First-principles data

(CH₃)₂NNH₂ on Rh(111) with 1.3 hfac nm⁻² preadsorbed, 1.57 nm² cell, hfac: hexafluoroacetylacetonate by RPBE//rev-vdW-DF2 (remark: the same calculation in rev-vdW-DF2 missed its lab check on clean surfaces; the clean surface's cell may differ in width) => coverage-induced change in adsorption energy from the clean surface (positive if weaker) -0.47 eV
diamond-cubic Ge, substitutional gallium complexed with substitutional carbon, at the measured lattice, charge -1, C3v symmetry, local vibrational mode: the highest of 2, 2-fold degenerate by r2SCAN meta-GGA => fractional contribution of the defect's carbon atom to the kinetic energy of the mode 0.94
Si(110)–SiO₂ interface, Si dangling bond (backed by two O and one Si) with added NH2 (charge 0; 1.7 Å into the amorphous SiO2 from the interface; nearest its centre are N at 0.3 Å, H at 1.1 Å and H at 1.1 Å) in a stack by PBEsol on HSE06 geometries (remark: atoms' shifts narrowly missed their lab check; one small model of the interface) => defect-induced initial-state O 1s CLS of a single atom at 3.1 Å from the centre of the defect 0.17 eV, defect-induced initial-state Si 2p CLS of a single atom at 3.2 Å from the centre of the defect 0.03 eV, defect-induced initial-state O 1s CLS of a single atom at 3.2 Å from the centre of the defect 0.03 eV, defect-induced initial-state O 1s CLS of a single atom at 3.3 Å from the centre of the defect -0.11 eV, defect-induced initial-state Si 2p CLS of a single atom at 3.4 Å from the centre of the defect 0.07 eV, defect-induced initial-state Si 2p CLS of a single atom at 3.5 Å from the centre of the defect 0.06 eV
Cu₂O(111) slab with 4.8 HCl per nm² adsorbed on its originally bare surface, periodic surface cell, 1.24 nm² in area by RPBE//r2SCAN+rVV10 (remark: a rebuilt layer, which a real surface needn't reach) => surface-modification-induced change in vacuum level relative to the electrostatic potential at the slab center 0.88 eV
[ReO₃(C₂H₄NO₂)(H₂O)] in water, distorted octahedral, singlet, ligand bound by 1 amine N and 1 carboxyl O; ligand, in any protonation state: glycinate by ωB97M-V/SMD//B3LYP-D4 with no outer waters => HOMO eigenvalue -10.561 eV, E(LUMO) (may correspond to a diffuse state) -0.504 eV, continuum solvation energy -139.5 kJ mol⁻¹, dipole magnitude 10.55 D
TaCl adsorbed on Si-terminated TaSi2(10-12) precovered with 5.2 Cl per nm², 1.53 nm² cell by optB88-vdW//rev-vdW-DF2 (remark: the same calculation in rev-vdW-DF2 missed its lab check on clean surfaces; the layer rearranges into a higher form than its reference, and a lower one may exist) => formation energy relative to Ta(s), HCl(g) and H₂(g) -1.43 eV, coverage-induced change in adsorption energy from the clean surface (positive if weaker) 0.28 eV
β-Ga₂O₃ (C2/m), substitutional tin on the gallium site complexed with substitutional carbon on the oxygen site, charge 0, spin 1/2, on the Ga site with 6 O at a mean 2.00 Å and the O site with 3 Ga at a mean 1.87 Å, about Cs symmetry, nucleus: C with 2 Ga at 1.87 Å and 1 Sn at 2.01 Å, part of the defect and with the most spin by HSE06 hybrid DFT (remark: this charge is never the stable one) => smallest-magnitude principal component of the carbon-13 HFC tensor 13.1 MHz, intermediate-magnitude principal value of the ¹³C hyperfine tensor 14.3 MHz, ¹³C hyperfine tensor eigenvalue with the largest absolute value 226 MHz, core-polarization contribution to the ¹³C isotropic hyperfine coupling constant -82.5 MHz
non-crystalline In–Ga–Zn oxide with [In]:[Ga]:[Zn] = 1:3:6, O atom (bonded to 1 Ga and 3 Zn at 1.84 to 2.14 Å), quenched structure 7, no defects by r2SCAN meta-GGA (remark: such values missed their lab check; a learned potential made the glass) => nuclear quadrupole coupling constant C_Q of ¹⁷O -2.26 MHz, asymmetry parameter of the nuclear quadrupole interaction 0.68
O/Ru(101̄1), O coverage 4.5 atoms/nm² (3 per cell), most weakly bound adatom at its most stable site, the rest staying adsorbed by rev-vdW-DF2 => O height above the topmost atoms of the clean surface 1.16 Å, shortest d(O–Ru) 2.00 Å, r(O···O) to the closest other O in the layer 4.14 Å, net Bader charge of O -0.80 e
rutile TiO₂, substitutional rhenium on the titanium site, μ_tot(q = +2) = 1 μB, μ_tot(q = +1) = 2 μB, q = +1 in a metastable atomic configuration by DD-r2SCAN + one-dimensional multiphonon theory with HSE06 coupling (remark: depends on the cell's size; the host also self-traps holes; depends on where the coupling is taken; such values missed their lab check badly, and real capture can be far faster) => direct nonradiative multiphonon hole capture cross section at T = 300 K, initial charge state +1 1.4e-19 cm²
chlorine transfer to the surface (Si₂Cl₆* → SiCl₂SiCl₃* + Cl*) on Si-terminated C54-TiSi₂(111) with an initial F adatom density of 13.2 nm⁻², slab area 1.36 × 10⁻¹⁴ cm² per cell by harmonic transition-state theory on rev-vdW-DF2 (remark: this method missed its lab check on clean surfaces' barriers; the surface itself rearranges; the layer rearranges into a lower form than its reference; the layer has a lower arrangement that the search missed; counts from the reactant's rearranged layer; the top may be too high, as its layer is in a higher form than the reactant's; the search may have missed a lower arrangement of the layer; may include a further rebuilding of the surface; the layer is metastable; the barrier may be too low, as DFT didn't follow the whole path; may be too fast, as any rise to the separated fragments isn't counted) => base-10 logarithm of the forward reaction rate constant in s⁻¹ at 200 °C -0.2, base-10 logarithm of the forward reaction rate constant in s⁻¹ at 300 °C 2.1, base-10 logarithm of the forward reaction rate constant in s⁻¹ at 400 °C 3.8
Mg-doped Σ9 (114)[11̄0] symmetric tilt grain boundary in bcc W, solute swapped for a W atom 2.9 Å from the plane of the boundary, one per 0.85 nm² of boundary area by r2SCAN meta-GGA (remark: this method missed its lab check) => E_seg vs. substitutional solute in bulk W (E_seg < 0: segregation favored) 0.01 eV